Simulation summary

AlNbTi [#194] by DFT (PBEsol) => lowest ω_opt(Γ) (< 0 if imaginary) 116.6 1/cm
BiLaSrS [#160] by SevenNet-0 (machine-learned potential) => lowest ω_opt(Γ) (< 0 if imaginary) 65.02 1/cm
SnHfCa₂O₆ [#12] by r2SCAN meta-GGA => lowest ω_opt(Γ) (< 0 if imaginary) 71.62 1/cm, direction-averaged optical dielectric constant 3.919, zero-frequency electronic refractive index (directional average) 1.980
V2O [P-3m1] by DFT (PBEsol) => lowest ω_opt(Γ) (< 0 if imaginary) 98.53 1/cm
Zn₂Au₂YMg [#164] by HSE06 hybrid DFT => lowest ω_opt(Γ) (< 0 if imaginary) 60.24 1/cm
SnCoFeV [#216] by r2SCAN meta-GGA (remark: doubtful) => lowest ω_opt(Γ) (< 0 if imaginary) 165.6 1/cm
SnNiAgSc [#216] by PET-OMat-S (machine-learned potential) => lowest ω_opt(Γ) (< 0 if imaginary) 87.20 1/cm
half-Heusler TiPtGe [F-43m], +1.6% biaxial strain in the (001) plane, other dimensions held by PET-OMat-S (machine-learned potential) => lowest ω_opt(Γ) (< 0 if imaginary) 176.0 1/cm